crystal, space group, system, method, result
TiSnSe2S2, -, sheet, DFT-PBEsol, work function 6.01 eV
ordered Mg0.25Cd0.25Zn0.5S(11-20) surface, No. 156, film thickness 3.9 Å, DFT-PBEsol, electron affinity 3.48 eV
ZrO2, P42/nmc, "(100) surface, 5.3 Å film", DFT (LDA), mean distance to the nearest neighbour 2.044 Å; distance between the film's outermost nuclei 3.697 Å; shortest distance between two atoms 2.013 Å
Na3As-type Na3P, -, "Ge(P) defect, 1 out of 6", DFT-HSE06, calculated widest gap near the Fermi level 0.278 eV; calculated gap between filled and empty levels 0.000 eV; net spin moment of the cell 1 μB; largest spin moment on one atom 0.266 μB